DFT results

[r²SCAN+U] NpNiAc2O8 in P-1, no. 2: electron effective mass mn* (density of states) = 18 m₀, effective density of states in the conduction band at room temperature = 1.9e+21 per cm³, energy difference from the first conduction band to the next with the same spin = 0.40 eV, ΔE from CBM to opposite-spin CBM = 0.01 eV, effective hole mass = 4.4 m₀, m*_DOS,h = 4.7 m₀
[r²SCAN] Nb5Ta6Sb in Immm, no. 71: Ta–Nb nearest-neighbor distance = 2.79 Å, Nb–Nb nearest-neighbor distance = 2.84 Å, Nb–Sb nearest-neighbor distance = 2.90 Å
[r²SCAN] Zn2PtPd9 in P4/mmm, no. 123 (remark: metallic, and in good metals electrons carry most of the heat): B/G ratio = 3.66, longitudinal sound velocity = 4.54 km/s, shear wave velocity = 2.03 km/s, average sound speed v_avg = 2.29 km/s, Debye temperature θD = 279 K, lower limit of lattice thermal conductivity = 0.80 W/(m K)
[r²SCAN+rVV10] TlNpS2Cl in P21/m: separation of the two highest valence bands in the VBM spin channel = 0.00 eV
[r²SCAN] Ti5Hf in Immm, no. 71: per-atom electron population of the occupied Hf(5d) states = 3.2, occupied Hf 5d band center relative to the Fermi level = -1.76 eV, per-atom electron population of the occupied Ti(3d) states = 2.9, occupied Ti 3d band center relative to the Fermi level = -1.34 eV
[r²SCAN] In2IrLa4 in C2/m, no. 12: per-atom electron population of the occupied La(5d) states = 2.1, occupied La 5d band center relative to the Fermi level = -1.69 eV, per-atom electron population of the occupied La(4f) states = 0.2, occupied La 4f band center relative to the Fermi level = -1.57 eV, per-atom electron population of the occupied Ir(5d) states = 7.9, occupied Ir 5d band center relative to the Fermi level = -2.79 eV
[r²SCAN] Sr2MgRhZn6 in R-3m: R at λ = 450 nm = 50 %, R at λ = 550 nm = 60 %, R at λ = 633 nm = 72 %, R at λ = 650 nm = 72 %
[r²SCAN] AlV4MgC2 in P-6m2, no. 187: absorption cross section per unit volume of a small sphere in water from 400 to 700 nm = 14 μm²/μm³, absorption cross section per unit volume of a small sphere in water from 700 to 1350 nm = 6.0 μm²/μm³